Simulation summary

ZrO2/SiO2 on Si(001), model's 2 Zr atoms bonded to five O in the amorphous ZrO2 in a stack by PBEsol on HSE06 geometries (remark: atoms' shifts narrowly missed their lab check; one small model of the interface) => mean initial-state Zr 3d binding energy shift relative to the average in the amorphous ZrO₂ interior 0.11 eV, lowest initial-state Zr 3d BE shift with respect to the average line position inside the a-ZrO₂ -0.16 eV, highest initial-state Zr 3d binding energy shift with respect to the average inside the a-ZrO₂ 0.39 eV
a-ZrO₂/a-Al₂O₃ stack, model's 20 Zr atoms bonded to seven O in the amorphous ZrO2 in a stack by PBEsol on HSE06 geometries (remark: atoms' shifts narrowly missed their lab check; one small model of the interface) => mean initial-state Zr 3d binding energy shift relative to the average in the amorphous ZrO₂ interior 0.12 eV, lowest initial-state Zr 3d BE shift with respect to the average line position inside the a-ZrO₂ -0.17 eV, highest initial-state Zr 3d binding energy shift with respect to the average inside the a-ZrO₂ 0.79 eV
amorphous ZrO2 on amorphous SiO2, model's 2 Zr atoms bonded to eight O in the amorphous ZrO2 in a stack by PBEsol on HSE06 geometries (remark: atoms' shifts narrowly missed their lab check; one small model of the interface) => mean initial-state Zr 3d binding energy shift relative to the average in the amorphous ZrO₂ interior 0.42 eV, lowest initial-state Zr 3d BE shift with respect to the average line position inside the a-ZrO₂ 0.30 eV, highest initial-state Zr 3d binding energy shift with respect to the average inside the a-ZrO₂ 0.53 eV
a-Hf₀.₅Zr₀.₅O₂/a-SiO₂ stack, model's 8 Zr atoms bonded to seven O in the amorphous Hf0.5Zr0.5O2 in a stack by PBEsol on HSE06 geometries (remark: atoms' shifts narrowly missed their lab check; one small model of the interface) => mean initial-state Zr 3d binding energy shift relative to the average in the amorphous Hf₀.₅Zr₀.₅O₂ interior 0.07 eV, lowest initial-state Zr 3d BE shift with respect to the average line position inside the a-Hf₀.₅Zr₀.₅O₂ -0.35 eV, highest initial-state Zr 3d binding energy shift with respect to the average inside the a-Hf₀.₅Zr₀.₅O₂ 0.63 eV